{"formula": "thermal ALD of Ru on Ru(10-11) with a Ru(EtCp)(dmpd) dose, an O3 dose and a H2 dose in sequence", "case": "doses: 10 Pa for 2 s then 100 Pa for 10 s then 100 Pa for 10 s, with 5 s purges, dmpd: 2,4-dimethylpentadienyl", "xc": "a mean-field microkinetic model on RPBE//rev-vdW-DF2 (worse than guessing on published processes)", "remark": "this model missed its lab check; the model has no sink for the precursor's carbon, so any that stays limits growth; saturation is unsure, as dense layers rebuild the surface; etching; that may be false, as this functional puts deposition too far uphill", "net Ru growth per cycle (300 °C) [atoms/nm²]": -0.22}